{"compound": "Mn3SiN4", "space_group": "No. 4", "method": "r2SCAN", "energy of formation [eV per atom]": -0.7}
{"compound": "GdSc2GaAl", "space_group": "No. 102", "method": "r2SCAN", "energy of formation [eV per atom]": -0.5}
{"compound": "PtGaAl", "space_group": "No. 129", "method": "r2SCAN", "energy of formation [eV per atom]": -0.8}
{"compound": "V3B4As2", "space_group": "P-3m1", "method": "PBE", "energy of formation [eV per atom]": -0.6}
{"compound": "KTiSe2", "space_group": "No. 166", "method": "PBEsol", "energy of formation [eV per atom]": -1.2}
{"compound": "LiLa2P2", "space_group": "No. 129", "method": "r2SCAN", "energy of formation [eV per atom]": -1.5}
{"compound": "CsSbTeO6", "space_group": "Imma", "method": "r²SCAN+rVV10", "energy of formation [eV per atom]": -1.6}
{"compound": "LiV2O5", "space_group": "No. 12", "method": "r²SCAN+U", "energy of formation [eV per atom]": -2.3}
{"compound": "Y3CrAl3Ge2", "space_group": "No. 189", "method": "PBE", "energy of formation [eV per atom]": -0.6}
{"compound": "BiAuS2", "space_group": "No. 15", "method": "r²SCAN+rVV10", "energy of formation [eV per atom]": -0.2}
{"compound": "Cs2KSb", "space_group": "F-43m", "method": "HSEsol", "energy of formation [eV per atom]": -0.5}
{"compound": "ScGaI6", "space_group": "No. 146", "method": "r²SCAN+rVV10", "energy of formation [eV per atom]": -0.9}
{"compound": "NH4CoF3", "space_group": "No. 140", "method": "r²SCAN+rVV10", "energy of formation [eV per atom]": -1.4}
{"compound": "MgRhCuIn", "space_group": "No. 216", "method": "r2SCAN", "energy of formation [eV per atom]": -0.3}
{"compound": "ZrCl3", "space_group": "No. 167", "method": "r²SCAN+rVV10", "energy of formation [eV per atom]": -2.0, "experimental value": "ZrCl3 (phase not stated): formation enthalpy = -179 kcal/mol (single crystal, 298.15 K)"}
{"compound": "CaPb3", "space_group": "No. 221", "method": "r2SCAN", "energy of formation [eV per atom]": -0.4}
{"compound": "ScIr2Ga", "space_group": "No. 225", "method": "PBE", "energy of formation [eV per atom]": -0.8}
{"compound": "TeSe3O8", "space_group": "No. 6", "method": "r2SCAN", "energy of formation [eV per atom]": -0.8}
{"compound": "Ta5Si2B", "space_group": "No. 69", "method": "PBE", "energy of formation [eV per atom]": -0.6}
{"compound": "Mg(OH)2", "space_group": "No. 43", "method": "vdW-DF-cx", "energy of formation [eV per atom]": -1.7, "experimental value": "Mg(OH)2 (P-3m1): formation enthalpy = -924.2 kJ/mol (298 K, crystalline)"}
{"compound": "Cs2CoPdF6", "space_group": "No. 225", "method": "r²SCAN+rVV10", "energy of formation [eV per atom]": -2.4}
{"compound": "La4Cu2O4Se3", "space_group": "R-3m", "method": "r²SCAN+rVV10", "energy of formation [eV per atom]": -2.7}
{"compound": "MgMn5As4", "space_group": "No. 164", "method": "r2SCAN", "energy of formation [eV per atom]": -0.5}
{"compound": "Y2SeS2", "space_group": "Pnma", "method": "r2SCAN", "energy of formation [eV per atom]": -2.3}
{"compound": "Lu2Os2Rh3B4", "space_group": "No. 69", "method": "r2SCAN", "energy of formation [eV per atom]": -0.7}
{"compound": "colquiriite-type LiCaFeF6", "method": "r²SCAN+U", "energy of formation [eV per atom]": -3.3}
{"compound": "ordered Rb0.5Na2.5As", "space_group": "No. 164", "method": "r²SCAN+rVV10", "energy of formation [eV per atom]": -0.5}
{"compound": "Y8Ge3I8", "space_group": "No. 2", "method": "r²SCAN+rVV10", "energy of formation [eV per atom]": -1.4}
{"compound": "MgAgSn", "space_group": "No. 166", "method": "r2SCAN", "energy of formation [eV per atom]": 0.0}
{"compound": "Cs2V2O5", "space_group": "No. 12", "method": "r2SCAN", "energy of formation [eV per atom]": -2.5}
{"compound": "Li3InBr6", "space_group": "No. 15", "method": "r²SCAN+rVV10", "energy of formation [eV per atom]": -1.4}
{"compound": "KSnCl3", "space_group": "No. 62", "method": "r2SCAN", "energy of formation [eV per atom]": -1.6}